* amorphous 90.1SiO<sub>2</sub>–9.9Al<sub>2</sub>O<sub>3</sub> (mol%): r2SCAN+rVV10 (remark: a learned potential made the glass; this method failed its lab check; its conductivities tend to be low) Allen-Feldman thermal conductivity at 300 K 0.942 W/(m K), thermal diffusivity at 300 K 0.556 mm²/s
* a-Hf<sub>0.64</sub>Lu<sub>0.36</sub>O<sub>0.728</sub>N<sub>0.728</sub>: r2SCAN+rVV10 (remark: a learned potential made the glass; this method failed its lab check; its conductivities tend to be low) Allen-Feldman thermal conductivity at 300 K 0.748 W/(m K), thermal diffusivity at 300 K 0.318 mm²/s
* amorphous Hf68Ba19Al13 oxynitride with 31% N: r2SCAN+rVV10 (remark: a learned potential made the glass; this method failed its lab check; its conductivities tend to be low) Allen-Feldman thermal conductivity at 300 K 0.622 W/(m K), thermal diffusivity at 300 K 0.287 mm²/s
* amorphous 54.6In<sub>2</sub>O<sub>3</sub>–30.6Al<sub>2</sub>O<sub>3</sub>–14.8SiO<sub>2</sub> (mol%): r2SCAN+rVV10 (remark: a learned potential made the glass; this method failed its lab check; its conductivities tend to be low) Allen-Feldman thermal conductivity at 300 K 0.764 W/(m K), thermal diffusivity at 300 K 0.313 mm²/s
* a-Hf<sub>0.5</sub>Y<sub>0.39</sub>Si<sub>0.11</sub>O<sub>1.475</sub>N<sub>0.22</sub>: r2SCAN+rVV10 (remark: a learned potential made the glass; this method failed its lab check; its conductivities tend to be low) Allen-Feldman thermal conductivity at 300 K 0.784 W/(m K), thermal diffusivity at 300 K 0.329 mm²/s
* a-Ge<sub>16</sub>S<sub>84</sub>: r2SCAN+rVV10 (remark: a learned potential made the glass; this method failed its lab check; its conductivities tend to be low) Allen-Feldman thermal conductivity at 300 K 0.160 W/(m K), thermal diffusivity at 300 K 0.122 mm²/s
* amorphous 65.4Bi<sub>2</sub>O<sub>3</sub>–13.1Nb<sub>2</sub>O<sub>5</sub>–8.4Ta<sub>2</sub>O<sub>5</sub>–13.1TiO<sub>2</sub> (mol%): r2SCAN+rVV10 (remark: a learned potential made the glass; this method failed its lab check; its conductivities tend to be low) Allen-Feldman thermal conductivity at 300 K 0.560 W/(m K), thermal diffusivity at 300 K 0.269 mm²/s
* a-Si<sub>0.84</sub>Sr<sub>0.16</sub>O<sub>0.364</sub>N<sub>0.984</sub>: r2SCAN+rVV10 (remark: a learned potential made the glass; this method failed its lab check; its conductivities tend to be low) Allen-Feldman thermal conductivity at 300 K 0.962 W/(m K), thermal diffusivity at 300 K 0.501 mm²/s
* amorphous 60Al<sub>2</sub>O<sub>3</sub>–16HfO<sub>2</sub>–16ZrO<sub>2</sub>–8SiO<sub>2</sub> (mol%): r2SCAN+rVV10 (remark: a learned potential made the glass; this method failed its lab check; its conductivities tend to be low) Allen-Feldman thermal conductivity at 300 K 1.14 W/(m K), thermal diffusivity at 300 K 0.470 mm²/s
* a-Sb<sub>35</sub>As<sub>29</sub>S<sub>36</sub>: r2SCAN+rVV10 (remark: a learned potential made the glass; this method failed its lab check; its conductivities tend to be low) Allen-Feldman thermal conductivity at 300 K 0.167 W/(m K), thermal diffusivity at 300 K 0.117 mm²/s
* amorphous P9Se91: r2SCAN+rVV10 (remark: a learned potential made the glass; this method failed its lab check; its conductivities tend to be low) Allen-Feldman thermal conductivity at 300 K 0.135 W/(m K), thermal diffusivity at 300 K 0.105 mm²/s
* amorphous Si64Al20Ti16 oxide: r2SCAN+rVV10 (remark: a learned potential made the glass; this method failed its lab check; its conductivities tend to be low) Allen-Feldman thermal conductivity at 300 K 0.937 W/(m K), thermal diffusivity at 300 K 0.503 mm²/s
* amorphous Ta63Ti37 oxide: r2SCAN+rVV10 (remark: a learned potential made the glass; this method failed its lab check; its conductivities tend to be low) Allen-Feldman thermal conductivity at 300 K 0.748 W/(m K), thermal diffusivity at 300 K 0.323 mm²/s
* amorphous 92HfO<sub>2</sub>–8GeO<sub>2</sub> (mol%): r2SCAN+rVV10 (remark: a learned potential made the glass; this method failed its lab check; its conductivities tend to be low) Allen-Feldman thermal conductivity at 300 K 0.828 W/(m K), thermal diffusivity at 300 K 0.327 mm²/s
* amorphous 35.1Al<sub>2</sub>O<sub>3</sub>–64.9HfO<sub>2</sub> (mol%): r2SCAN+rVV10 (remark: a learned potential made the glass; this method failed its lab check; its conductivities tend to be low) Allen-Feldman thermal conductivity at 300 K 0.893 W/(m K), thermal diffusivity at 300 K 0.352 mm²/s
* a-Si<sub>0.66</sub>Zr<sub>0.19</sub>La<sub>0.15</sub>O<sub>0.609</sub>N<sub>0.877</sub>: r2SCAN+rVV10 (remark: a learned potential made the glass; this method failed its lab check; its conductivities tend to be low) Allen-Feldman thermal conductivity at 300 K 0.802 W/(m K), thermal diffusivity at 300 K 0.392 mm²/s